Computed values

r²SCAN gives YHgInS4 (Imma) a net magnetic moment of 0.00 μB/atom. r²SCAN predicts that tetragonal Mg4(SO4)3(SeO4) (P-4m2) has a net magnetic moment of 0.00 μB/atom. r2SCAN+U predicts that PtTi5O12 (F222) has a net magnetic moment of 0.00 μB/atom. r²SCAN predicts that Cr4C3N (R3m) has a net magnetic moment of 0.00 μB/atom. r²SCAN predicts that HfZrNi2Ge2 (P-4m2) has a net magnetic moment of 0.00 μB/atom. r2SCAN+rVV10 predicts that trigonal KY2PaO6 (P-3m1) has a net magnetic moment of 0.00 μB/atom. r²SCAN gives AcPd3 (Pm-3m) a net magnetic moment of 0.00 μB/atom. r2SCAN+rVV10 gives K4PbSnGe2 (I-4) a net magnetic moment of 0.00 μB/atom. r²SCAN predicts that RHO-type zeolite SiO2 (Im-3m) has a net magnetic moment of 0.00 μB/atom. r²SCAN gives orthorhombic Pb2ZnSeF4 (Imm2) a net magnetic moment of 0.00 μB/atom. r2SCAN+rVV10 gives Cs2Cd3Te4 (Ibam) a net magnetic moment of 0.00 μB/atom. r2SCAN+rVV10 gives La3Ag3Sb4 (I-43d) a net magnetic moment of 0.00 μB/atom. r²SCAN gives orthorhombic Tl2Ta4O11 (C2221) a net magnetic moment of 0.00 μB/atom. r²SCAN predicts that Fe2Ag3B (P21/m) (remark: the magnetic order is undecided) has a net magnetic moment of 0.00 μB/atom. HSE06 predicts that hexagonal SrMg2N2 (P63/mmc) has a net magnetic moment of 0.00 μB/atom. r²SCAN predicts that orthorhombic Pd2IrSbTe2 (Pnma) has a net magnetic moment of 0.00 μB/atom.